Simulation summary

We ran r2SCAN on Rh2SnTe (space group P21/c) and found that its Fermi-level density of states is 0.42 per eV per atom.
When Zr$_4$AsN$_2$S (space group P$\bar{6}$m2, #187) is calculated with r2SCAN, the Fermi-level density of states is 0.42 per eV per atom.
When BaCa2Mg (space group P4mm) is calculated with r2SCAN, the Fermi-level density of states is 0.92 per eV per atom.
We ran r2SCAN on the iron aluminum silicide Fe$_2$Al$_3$Si$_3$ (space group P2$_1$/c, #14) and found that its Fermi-level density of states is 0.24 per eV per atom.